(100) germanium substrate, originally bare with buckled dimers in a p(2×2) pattern, that has taken up 7.8 × 10¹⁴ F atoms cm⁻², recoil ejection of F from the surface, topmost F, bonded to 1 surface Ge atom, initial velocity along the outward normal, 1.28 nm² supercell, T = 0 K by r2SCAN molecular dynamics (remark: this method missed its lab check on differences between elements' cohesive energies) → threshold recoil energy 5.34 eV, ratio of the threshold recoil energy to the frozen-atom removal energy 1.08
(110) surface of molybdenum, initially bare, with 21.5 fluorine atoms added per square nanometer, recoil ejection of F from the surface, topmost F, bonded to 1 surface Mo atom, initial velocity along the outward normal, 0.84 nm² supercell, T = 0 K by r2SCAN molecular dynamics (remark: this method missed its lab check on differences between elements' cohesive energies) → threshold recoil energy 5.59 eV, ratio of the threshold recoil energy to the frozen-atom removal energy 1.06
bare TiO$_{2}$(110) (rutile), recoil ejection of O from the surface, primary knock-on atom O, 1.11 Å deeper than the outermost atom, 3 O–Ti bonds to the slab, directed along the normal toward vacuum, 1.15 nm² cell, 0 K by r2SCAN molecular dynamics (remark: not checked against measurements) → threshold recoil energy 10.6 eV, ratio of the threshold recoil energy to the frozen-atom removal energy 1.18
hydrogen-modified monolayer MoS$_{2}$ with 1.4 H per nm², recoil ejection of H from the surface, topmost H, bonded to 1 surface S atom, initial velocity along the outward normal, 1.40 nm² supercell, T = 0 K by r2SCAN molecular dynamics (remark: not checked against measurements) → threshold recoil energy 1.19 eV, ratio of the threshold recoil energy to the frozen-atom removal energy 1.04